Calculated properties

r²SCAN gives Hf$_{2}$CN$_{4}$ in #164 (+3% equibiaxial strain in (0001)) a calculated band gap of 2.7 eV.
DD-RSH-CAM gives LuAsO$_{4}$ in #14 a calculated band gap of 5.6 eV.
HSE predicts that PtSe2O8 in C2/m has a calculated band gap of 3.6 eV.
HISS predicts that Al$_{6}$MnSi$_{2}$ in #189 has a calculated band gap of 0.0 eV.
PBE0 predicts that SnZnS$_{3}$ in #148 has a calculated band gap of 2.9 eV.
WC predicts that HfTiCl6 in Fm-3m has a calculated band gap of 0.0 eV.
DFT-LDA predicts that Au$_{6}$TiY$_{2}$ in #191 has a calculated band gap of 0.0 eV.
LAK gives Cr2GaC MAX phase in P63/mmc (+1% uniaxial strain along [0001]) a calculated band gap of 0.0 eV. Measurements on unstrained Cr2GaC (Cr2AlC type, P63/mmc) find a band gap of 0 eV (a metal, no gap).
HSE gives CdZnCu$_{2}$Pt$_{4}$Sc$_{8}$ in #10 (-2.4% (001) biaxial strain, out-of-plane dimension fixed) a calculated band gap of 0.0 eV.
HSE06+D3 predicts that Te$_{2}$O$_{2}$SeS in #6 (-2% equibiaxial strain in (001)) has a calculated band gap of 2.5 eV.
r²SCAN predicts that AlGa$_{7}$Te$_{3}$Se$_{5}$ in #156 has a calculated band gap of 1.0 eV.
AM05 predicts that GaCo$_{4}$Pt$_{4}$ in #139 has a calculated band gap of 0.0 eV.
HSE predicts that CrMn$_{2}$SiS$_{6}$ in #146 has a calculated band gap of 0.0 eV.
HSEsol gives Zr4FeN2 in Cmcm (spins alternating (001) planes) a calculated band gap of 0.0 eV.
AK13 gives C18H8N4O2 in C2/m (+2% uniaxial strain along [100]) a calculated band gap of 2.1 eV.
HSE predicts that TaPt$_{2}$S$_{6}$ in #12 has a calculated band gap of 0.0 eV.
SOGGA11-X predicts that Al$_{3}$Ga$_{2}$InP$_{6}$ in #156 has a calculated band gap of 3.8 eV.
HSEsol gives CdCa$_{5}$ in #12 (remark: doubtful: it relaxed to a cell whose proportions differ from the given one's by over 8%) a calculated band gap of 0.0 eV.
r²SCAN gives Fe2Ni3Cu in P4/mmm (+0.75% biaxial strain in the (110) plane) a calculated band gap of 0.0 eV.
PBE0 predicts that C$_{2}$H$_{6}$Se$_{6}$ in #14 has a calculated band gap of 1.7 eV.
rSCAN predicts that ordered Cs$_{0.5}$K$_{2.5}$Sb in #156 has a calculated band gap of 0.6 eV.
GGA-PBEsol predicts that HfNb2In in P4/mmm has a calculated band gap of 0.0 eV.
HSE gives Ni$_{3}$SrO$_{4}$ in #123 (remark: doubtful) a calculated band gap of 1.2 eV.
GGA-PBEsol predicts that Al$_{2}$InAs$_{3}$ in #44 (uniaxial strain ∥ [001]: -1%) has a calculated band gap of 1.1 eV.
HSE gives ferroelectric TaLiO$_{3}$ ([0001], [11-20] shear strain component = +1.12%) a calculated band gap of 5.3 eV. In the lab, unstrained TaLiO3 (R3c) shows a band gap of 4.7 eV.
HSE06+D3 predicts that GaIn$_{2}$TeSe$_{2}$ in #8 (uniaxial strain ∥ [100]: -3%) has a calculated band gap of 1.3 eV.
HSE predicts that Au₂KPSe₄ in I222 has a calculated band gap of 2.1 eV.
PBEsol+D3(BJ) gives PbCu$_{2}$BeSe$_{4}$ in #39 a calculated band gap of 0.0 eV.
LAK gives AlGaNSb in #156 a calculated band gap of 0.0 eV.
N12-SX predicts that Pb3SnMgTe5 in R3m has a calculated band gap of 0.9 eV.
PBEsol+DMFT gives NiCuO$_{2}$ in #166 (lattice fixed to that of CuFeO$_{2}$) (remark: doubtful: a control may not isolate what it is meant to, or may not be quite as described) a calculated band gap of 0.0 eV. Experiment gives NiCuO2 (phase not stated) a band gap of 2.4 eV (sol-gel film, grain size 115 nm).
r²SCAN50 gives Al$_{5}$InAs$_{3}$P$_{3}$ in #156 (at p = 1.5 GPa) a calculated band gap of 3.3 eV.